DFT results

amorphous InGaZnO4 (cooled at 3 K/ps), In atom (bonded to 6 O; 3.96 Å from the defect) at an O vacancy (charge +2; the missing O was bonded to 2 Ga and 2 Zn; nearest metals Ga at 2.1 Å, Zn at 2.2 Å, Zn at 2.3 Å, Ga at 2.3 Å and In at 3.4 Å)
functional: r2SCAN
remark: not checked against measurements; a learned potential made the glass; without the cell's charged background, about 0.2 eV higher per unit of positive charge; with the core hole its sign may differ
ΔEB(In 1s, initial state) with respect to the pristine-film In average: 0.09 eV
initial-state In 1s core-level binding energy shift relative to the same atom in the defect-free structure: 0.48 eV